Simulation summary

* alpha-quartz SiO2 [P3221], C on O's site next to C on O's site, charge -1, spin 1/2, about C1 symmetry, nucleus: Si with 3 O at 1.63 to 1.66 Å and 1 C at 1.81 Å, 1.81 Å from the atom with the most spin: PBEsol on HSE06 geometries ∫(ρ↑ − ρ↓) dV over the atom's Voronoi cell 0.049 electrons
* hydroxylated m-HfO2(-111) slab with 2.3 singly coordinated and 2.3 bridge-bonded OH groups per nm² of surface, C atom (in C2H7N, which has no bond to the surface; bonded to 3 H and N; one of 2 alike) of reacted Hf(NMe2)4 (split into C6H18HfN3 (on Hf and O) and C2H7N (with H from the slab, with no bond to the surface)), adsorbate coverage of 0.76 per nm²: HSE06 ΔSCF on r2SCAN+rVV10 geometries (remark: its lab check passed, but had no case like this; other products may be lower) C 1s binding energy (referenced to the vacuum level of the adsorbate-free surface, calibrated to one measured line) 290.80 eV
* Nb(110) with 0.8 F per nm² on its terrace, etch step *Nb + *F → NbF(g) (the Nb is an adatom, and takes F from the terrace), 1.23 nm² cell: rev-vdW-DF2//r2SCAN+rVV10 (remark: not checked against measurements; a higher saddle may lie on the way; its electronic state is in doubt; the open-shell product is less sure) highest overall barrier between any state and a later state, with the desorption step counted 5.47 eV
* Si(001)-2×1 with adsorbed H on all spectator sites, band of the twist of SiH2 bonded to Ge and Si (mixed with the rock of SiH3 bonded to Si; wag of SiH2 bonded to Ge and Si; one mode per cell) at the reacting site after the step Si2H6(g) → Si2H5* + H* (at the two atoms of one dimer (bare Si and bare Ge)), 2.4 nm² supercell: PBEsol (remark: the product may have lower forms) harmonic frequency 629 1/cm
* low-density amorphous InGaZnO4 (5.53 g/cm³), Zn atom (bonded to 4 O; 2.38 Å from the defect) at an O vacancy holding two H (charge +2; as one H on metal and a hydroxyl; the missing O was bonded to 1 In and 2 Ga; nearest metals Ga at 1.7 Å, In at 2.2 Å, Ga at 2.5 Å, Zn at 3.0 Å and Ga at 3.5 Å): r²SCAN (remark: such values missed their lab check; a learned potential made the glass) C_Q(⁶⁷Zn) 29.3 MHz, η (EFG) 0.58
* amorphous In-Ga-Zn oxide (In:Ga:Zn = 2:1:2), In atom (bonded to 6 O at 2.06 to 2.38 Å), defect-free, quenched sample 1: HSE06 on r2SCAN geometries (remark: such values missed their lab check, which had only other elements; a learned potential made the glass) QCC C_Q for In-115 -295 MHz
* Co(Me-amd) adsorbed on Co(0001), Me-amd: N,N'-dimethylacetamidinate: RPBE//rev-vdW-DF2 (remark: the same calculation in rev-vdW-DF2 missed its lab check) formation energy w.r.t. Co(s) + CH4(g) + NH3(g) + H2(g) 6.35 eV
* Rh [Fm-3m], free-standing 0.94 nm thick (110) film, 7 atomic layers, 300 K, current along [1-10]: PBEsol + non-self-consistent spin-orbit coupling on rescaled r2SCAN geometries (remark: not checked against measurements; functionals differ widely on its moments) ballistic electrical conductance per unit width with a rigid -0.2 eV shift of the Fermi level 19.9 G₀/nm, ballistic electrical conductance per unit width with a rigid -0.1 eV shift of the Fermi level 20.9 G₀/nm, ballistic electrical conductance per unit width with a rigid +0.1 eV shift of the Fermi level 20.3 G₀/nm, ballistic electrical conductance per unit width with a rigid +0.2 eV shift of the Fermi level 19.8 G₀/nm
* gas-phase reaction Ge(nPr)Cl3 → GeHCl3 + propene: transition-state theory on ωB97M(2)//PBE0-D3(BJ) (remark: not checked against measurements) lg(k∞/s⁻¹) at T = 200 °C -24.4, lg(k∞/s⁻¹) at T = 300 °C -17.7, lg(k∞/s⁻¹) at T = 400 °C -13.1
* *CH2COH → *CHCOH + *H over Ni(111): harmonic transition-state theory on rev-vdW-DF2 (remark: this method missed its lab check on barriers; the saddle is mainly another motion than the bond's breaking) lg(k_fwd/s⁻¹) at 200 °C 10.8, lg(k_fwd/s⁻¹) at 300 °C 11.1, lg(k_fwd/s⁻¹) at 400 °C 11.4, log10 of the site-normalized backward rate constant in s⁻¹ at unit coverages, 300 °C 4.9
* bare Cu(111), reaction Hf(NMe2)4 → Hf(NMe2)3* + NMe2* (Hf(NMe2)4 = tetrakis(dimethylamido)hafnium) at a full inhibitor layer of CF3COOH (bound by CF3COOH → C2O2F3* + ½ H2; 6.1 per nm²), 1.48 nm² cell, gas at 10 Pa: transition-state theory on optB88-vdW//r2SCAN+rVV10 (remark: not checked against measurements; a lower path may exist; from a constrained structure, not a true saddle; the adsorbed precursor is ionized, so this holds only at about one per cell; the inhibitors move aside, over an unknown barrier; with estimated vibrations) base-10 logarithm of the unimolecular rate constant from the adsorbed state in s⁻¹ at 250 °C -37.5
* cyclo[CCCH2CH2CH(O)CCHCH2] adsorbed on Ir(211): rev-vdW-DF2 (remark: this method missed its lab check) ΔE_form with H2O, CH4 and H2 gases as the energy reference 6.81 eV
* gaseous ZnMe2(NCMe), name: (acetonitrile)dimethylzinc: ωB97M-V//ωB97X-D3(BJ) (remark: not checked against measurements; the ion is at best metastable) anion vertical detachment energy 1.37 eV
* the gas-phase dissociative ionization e⁻ + Zr(OMe) → Zr⁺ + OCH3 + 2 e⁻: ωB97M-V//ωB97X-D3(BJ) (remark: not checked against measurements; an atom's spin-orbit lowering may be too small) thermodynamic threshold energy at 0 K 11.29 eV
* bare, unpassivated (0001) surface of the α polymorph of Al2O3, surface Al atom (bonded to 3 O, and to O of the adsorbate; 0.3 Å above the adsorbate-free surface's top heavy atom) beside intact adsorbed iPrOH, adsorbate coverage of 0.73 per nm²: r2SCAN on r2SCAN+rVV10 geometries Bader charge on Al in the ground state 2.48 e, Bader charge on Al in the core-hole state, including the charge of the hole 2.98 e
* Re atom inserted into amorphous TaN, seeded in the largest open-volume sites and relaxed, site-averaged: r²SCAN (remark: not checked against measurements; a learned potential made the glass; the glass settled further at some sites) solution energy referenced to bulk Re 1.37 eV